DFT results

r2SCAN molecular dynamics predicts that one impact of a neutral 25 eV Xe atom on initially bare Si(100), with buckled dimers (p(2×2)), after adding 13.5 F per nm² (incident along the normal, on a line that passes 0.72 Å from F 1.0 Å above the top and 1.81 Å from Si 0.2 Å below the top, slab at 0 K) (remark: not checked against measurements; the total energy wasn't well conserved; one trajectory, not a mean) has a kinetic energy retained by the reflected xenon of 2.10 eV and a percentage of initial kinetic energy retained by the reflected xenon of 8.4 %. r2SCAN molecular dynamics gives one impact of a neutral 25 eV Xe atom on W(110) without adsorbates (incidence along the surface normal, lateral distance 0.87 Å to an W atom at the top and 0.84 Å to an W atom 2.1 Å below the top, slab temperature 0 K) (remark: one trajectory, not a mean) a kinetic energy retained by the reflected xenon of 5.15 eV, a percentage of initial kinetic energy retained by the reflected xenon of 20.6 %, a polar exit angle θf of scattered Xe, measured from the normal of 26 degrees and a scattering angle θ of reflected xenon (from the direction of incidence) of 154 degrees.